DFT results

[HSE06 hybrid DFT] CrB-type YGe [Cmcm], (110) surface, 7.9 Å film (remark: doubtful: it includes the strain energy of another functional's geometry): surface energy = 1.63 J m-2
[r2SCAN+SOC] (010) AsIn₅N₂Sb₂ surface [Cm, no. 8], film thickness 4.0 Å (remark: doubtful: it includes the strain energy of another functional's geometry): surface energy = 0.36 J m-2
[r2SCAN meta-GGA] (101) Mo₄Si₃W surface [I4/mcm, no. 140], film thickness 8.7 Å: surface energy = 2.44 J m-2
[EAM (force field)] W2Mo13 [P-1], (100) surface, 10.2 Å film: surface energy = 2.53 J m-2
[CHGNet 0.3.0+D3(BJ) (machine-learned potential)] (112̄0) AsCa₂I surface [R3̄m, no. 166], film thickness 6.5 Å: surface energy = 0.76 J m-2
[DFT (PBEsol)] (112̄0) Ba₂IrNiZn₆ surface [R3̄m, no. 166], film thickness 13.2 Å: surface energy = 0.99 J m-2
[DFT (PBEsol)] (100) MoO₄Sr surface [Cmcm, no. 63], film thickness 7.6 Å: surface energy = 0.23 J m-2
[HISS] (100) EuSn₂Zn₂ surface [P4/nmm, no. 129], film thickness 6.8 Å (remark: doubtful: it includes the strain energy of another functional's geometry): surface energy = 0.66 J m-2
[HISS] (100) CoRhSi₂Sr surface [I4̄m2, no. 119], film thickness 8.0 Å (remark: doubtful: it includes the strain energy of another functional's geometry): surface energy = 1.63 J m-2
[PET-OMat-S (machine-learned potential)] (100) F₅NiY surface [C2/c, no. 15], film thickness 8.1 Å (remark: not the ground state): surface energy = 0.88 J m-2
[HSE06 hybrid DFT] Zr4NbGa3 [I4/mcm], (101) surface, 7.0 Å film (remark: doubtful: it includes the strain energy of another functional's geometry): surface energy = 1.94 J m-2
[HSE06 hybrid DFT] (010) AsSb₃Sc₆Se₂ surface [C2/m, no. 12], film thickness 11.8 Å (remark: doubtful: it includes the strain energy of another functional's geometry): surface energy = 0.94 J m-2
[HSE06 hybrid DFT] (010) PtS₂SnTe₂ surface [Imm2, no. 44], film thickness 7.8 Å (remark: doubtful: it includes the strain energy of another functional's geometry): surface energy = 0.34 J m-2
[BLYP] Ga2Al3N5 [I4/mmm], (110) surface, 8.2 Å film (remark: doubtful: it includes the strain energy of another functional's geometry): surface energy = 0.50 J m-2
[PET-OMat-S (machine-learned potential)] (101) Pt₅Ta₄Zn surface [P4/mmm, no. 123], film thickness 5.6 Å: surface energy = 2.16 J m-2
[HSE12s] (100) FeIr₂ surface [C2/m, no. 12], film thickness 9.3 Å (remark: not the ground state; doubtful: it includes the strain energy of another functional's geometry): surface energy = 2.76 J m-2
[HSE06 hybrid DFT] (100) CaFHO surface [Pmn2₁, no. 31], film thickness 7.0 Å: surface energy = 0.73 J m-2
[DFT (PBEsol)] (101̄0) In₅NiY₃ surface [P6̄2m, no. 189], film thickness 12.8 Å: surface energy = 1.06 J m-2
[DFT (PBEsol)] (110) Pb₄SSe₂Te surface [P4/mmm, no. 123], film thickness 15.4 Å (remark: doubtful): surface energy = 0.14 J m-2
[SevenNet-l3i5 (machine-learned potential)] (101̄1) corundum-type O₃V₂ surface [R3̄c, no. 167], film thickness 6.0 Å: surface energy = 1.66 J m-2
[r2SCAN+SOC] Sr4Sb2N [I4/mmm], (100) surface, 5.0 Å film (remark: doubtful: it includes the strain energy of another functional's geometry): surface energy = 0.61 J m-2
[EAM (force field)] Cu5Al [P-62m], (10-10) surface, 11.5 Å film: surface energy = 1.53 J m-2
[r2SCAN+SOC] (110) C₂HfN₂Ti₃ surface [P4mm, no. 99], film thickness 8.7 Å (remark: doubtful: it includes the strain energy of another functional's geometry): surface energy = 1.40 J m-2
[HSE06 hybrid DFT] (100) GaIn₂SeTe₂ surface [Imm2, no. 44], film thickness 4.2 Å (remark: doubtful: it includes the strain energy of another functional's geometry): surface energy = 0.24 J m-2
[r2SCAN meta-GGA] (100) PbTe₂ surface [I4/mcm, no. 140], film thickness 3.4 Å: surface energy = 0.38 J m-2
[r2SCAN meta-GGA] (101̄0) AlAuNiZr surface [P3̄m1, no. 164], film thickness 14.7 Å: surface energy = 2.16 J m-2
[DFT (PBEsol)] (112̄0) Cs₂I₃K surface [P3̄m1, no. 164], film thickness 10.5 Å: surface energy = 0.15 J m-2
[PET-OMAD-S (machine-learned potential)] (010) GaRhZn₂ surface [P2₁/m, no. 11], film thickness 6.2 Å: surface energy = 1.28 J m-2
[MS-B86bl] (001) Ag₃Te₂ surface [P4̄2₁m, no. 113], film thickness 5.1 Å (remark: doubtful: it includes the strain energy of another functional's geometry): surface energy = 0.16 J m-2
[DFT (PBEsol)] (100) CGeSi surface [I4₁md, no. 109], film thickness 10.0 Å: surface energy = 1.07 J m-2
[r2SCAN meta-GGA] (112̄0) GaSe₂Y surface [R3̄m, no. 166], film thickness 8.1 Å: surface energy = 0.63 J m-2
[r2SCAN meta-GGA] (100) AgAuCaPd surface [I4̄m2, no. 119], film thickness 6.3 Å: surface energy = 0.91 J m-2